DFT results

1. wurtzite AlN (space group P63mc), Si on Al's site next to Zr on Al's site, charge 0, spin 1, about C1 symmetry, nucleus: Al with 4 N at 1.83 to 1.90 Å, 3.21 Å from the atom with the most spin: PBEsol on HSE06 geometries e²qQ/h of ²⁷Al -3.74 MHz, N↑ − N↓ in the atom's Voronoi cell 0.021 electrons
2. α-Al₂O₃ (space group R3̄c), Ge_Al-Ca_Al, charge -1, spin 1/2, about C3 symmetry, nucleus: Al with 6 O at 1.84 to 1.99 Å, 3.51 Å from the atom with the most spin, mean of 3 alike: r²SCAN on HSE06 geometries (remark: this charge is never the stable one) e²qQ/h of ²⁷Al 2.80 MHz, N↑ − N↓ in the atom's Voronoi cell 0.003 electrons